DFT results

Calculations on a dilute Au solute in CrB-type ZrSi with DFT (r2SCAN) yield a solution energy of Au on the Si site of -0.44 eV, a ΔH_sol(Au on Si site) at saturation of 0.16 eV, a change in supercell volume on replacing one silicon atom with gold of 8.2 Å³ and a binding energy between a vacancy and substitutional gold on the silicon site of -0.33 eV.